First-principles data

Sb4O4SeS in Pm was studied in r2SCAN+D3(BJ), where its formation energy equals -0.94 eV per atom.

AgCuIn2Se4 in I-42m was studied in HSE06 (remark: doubtful: it includes the strain energy of another functional's geometry), where its formation energy equals -0.56 eV per atom.

Within MACE-MPA-0 (machine-learned potential), Pd3CuZn2 in P4/mmm is found to have a formation energy of -0.45 eV per atom.

Al6Fe4IrRu in I4/mmm was studied in rev-vdW-DF2 (remark: doubtful: it includes the strain energy of another functional's geometry), where its formation energy equals -0.52 eV per atom.

Within r2SCAN, Hg6S2TeSe3 in P1 is found to have a formation energy of -0.23 eV per atom.

Within BEEF-vdW, Br2CdF2Rb2 in I4/mmm is found to have a formation energy of -2.15 eV per atom.

Cu4MgY in F-43m was studied in MACE-MPA-0 (machine-learned potential), where its formation energy equals -0.23 eV per atom.

Within SCAN, NTaZr3 in Pm-3m (remark: doubtful: it includes the strain energy of another functional's geometry) is found to have a formation energy of -0.76 eV per atom.